GeO, As(O) in a sheet, 12.5% As | HSE | calculated largest eigenvalue gap in the neighborhood of the Fermi level 1.845 eV | calculated energy gap between occupied and unoccupied states 0.000 eV